Crystal  Space group  Case  Functional  Remark  Result
NiIrCoRuSi₈  No. 25  -  r²SCAN  doubtful: the cell and its end members may not have kept one structure  excess enthalpy over a mechanical mixture of Pmmm RuCo₂NiSi₈ and Pmmm RuIr₂NiSi₈ 1.437 meV atom⁻¹
NaYOS  No. 156  -  GGA-PBE  doubtful: it includes the strain energy of another functional's geometry  formation enthalpy -1.96 eV per atom
Nb₂SrBaO₆  No. 123  neutral missing O atom (VO) (site 2 of 3), 30-atom cell  GGA-PBEsol  -  DOS within ~0.4 eV of EF 0.279 states/eV per atom
ThRhSi3  I4mm  -  GGA-PBEsol  -  DOS within ~0.4 eV of EF 0.379 states/eV per atom
silicon dioxide  -  (001) slab, about 8 Å thick, with Sn for the outermost Si  HSE  -  ionization potential 5.78 eV
NbTaN₂  No. 25  (010) facet, 13.2 Å film  BLYP  -  work function 3.55 eV
AlGaInN₃  No. 156  (112̄0) facet, 4.9 Å film  GGA-PBE  -  ionization potential 5.10 eV
Bi₂Sb₂S₃Te₃  No. 8  -  HSE  -  calculated band gap Eg 0.39 eV